First-principles data

Within LAK on r2SCAN geometries, cubic SiC (3C, F-43m) doped with 7.6×10²⁰ cm⁻³ Be (1.56% of the Si sites) (neutral dopants in a periodic supercell, lattice constants fixed at the undoped r2SCAN values, 3m site symmetry, without SOC) (remark: not checked against measurements; another form is close in energy, and other methods may prefer it) is found to have an E_VBM − EF (pristine host, rigid bands, equal hole concentration) of 0.099 eV and a DOS at the Fermi level in the rigid-band approximation (undoped host, same hole density) of 1.1e+22 per eV per cm³.
Within TASK on r2SCAN+rVV10 geometries, antimony-doped 2H-MoS2 (P63/mmc) at a doping level of 3.7×10²⁰ atoms/cm³ (1% S-site substitution) (layered bulk, periodic dopants (q = 0), undoped r2SCAN+rVV10 cell, w/o SOC) (remark: not checked against measurements) is found to have a valence band maximum relative to the Fermi level in the undoped crystal with the same hole density and a uniform neutralising background of 0.252 eV.
Within r2SCAN on r2SCAN+rVV10 geometries, γ-InSe (R3m) with Zn on 2% of the In sites (3.4×10²⁰ cm⁻³) (bulk layered crystal, periodic array of neutral dopants, site beside 3 Se and 1 In (in its layer's lower half, along z), at the undoped r2SCAN+rVV10 lattice, site symmetry 3m, no spin-orbit coupling) (remark: not checked against measurements; another form is close in energy, and other methods may prefer it) is found to have an E_VBM − EF (pristine host, rigid bands, equal hole concentration) of 0.239 eV and a DOS at the Fermi level in the rigid-band approximation (undoped host, same hole density) of 2.4e+21 per eV per cm³.
antimony-doped 2H-MoTe2 (P63/mmc) at a doping level of 5.4×10²⁰ atoms/cm³ (2.08% Te-site substitution) (layered bulk, periodic dopants (q = 0), undoped r2SCAN+rVV10 cell, w/o SOC) was studied in r2SCAN on r2SCAN+rVV10 geometries (remark: not checked against measurements), where its E_VBM − EF (pristine host, rigid bands, equal hole concentration) equals 0.139 eV and its DOS at the Fermi level in the rigid-band approximation (undoped host, same hole density) equals 8.1e+21 per eV per cm³.
InSb (F-43m) with Ca on 3.12% of the In sites (4.5×10²⁰ cm⁻³) (periodic array of neutral dopants, at the undoped r2SCAN+rVV10 lattice, no spin-orbit coupling) was studied in HSE06 on r2SCAN geometries (remark: not checked against measurements), where its valence band maximum relative to the Fermi level in the undoped crystal with the same hole density and a uniform neutralising background equals 0.205 eV.
Within LAK on r2SCAN geometries, crystalline InAlP2 (P-4m2) with 3.4×10²⁰ cm⁻³ of Zn impurities at 3.12% In-site occupancy (ordered alloy, periodically repeated neutral dopants, lattice constants fixed at the undoped r2SCAN values, no SOC) (remark: not checked against measurements) is found to have a VBM position above EF of 0.131 eV and a CBM position above EF of 2.438 eV.
Within LAK on r2SCAN geometries, bulk AlP (F-43m) in which 1.56% of the phosphorus sites are occupied by carbon (impurity density 3.8×10²⁰ cm⁻³) (neutral dopants arranged periodically, fixed undoped r2SCAN cell, without spin-orbit interaction) (remark: not checked against measurements) is found to have a VBM position above EF of 0.076 eV and a CBM position above EF of 2.464 eV.
GaP (F-43m) with Be on 3.12% of the Ga sites (7.7×10²⁰ cm⁻³) (periodic array of neutral dopants, at the undoped r2SCAN lattice, no spin-orbit coupling) was studied in LAK on r2SCAN geometries (remark: not checked against measurements), where its valence band maximum relative to the Fermi level in the undoped crystal with the same hole density and a uniform neutralising background equals 0.207 eV.